With r2SCAN+U+rVV10, we obtain for the (10-1) surface plane of monoclinic H7N2O5PV (P21) (HO-terminated, with N beneath) an outer atoms move out from slab middle (O) of -0.01 Å and an outer atoms move out from slab middle (H) of -0.30 Å.